First-principles data

r²SCAN+D3(BJ) gives NaZnSb (sodium zinc antimonide) (space group P4/nmm, #129) a mean density of states in a window of roughly ±0.2 eV centred on E_F of 0.065 states/eV per atom.
GFN1-xTB (tight binding) predicts that Ge₃C (space group P3m1, #156) (+1.2% biaxial strain in the (10-10) plane) has a mean density of states in a window of roughly ±0.2 eV centred on E_F of 0.085 states/eV per atom, an E(ε) − E(0) of 2.830 meV per atom and an average of the two in-plane principal stresses (tension taken as positive) of 1.936 GPa.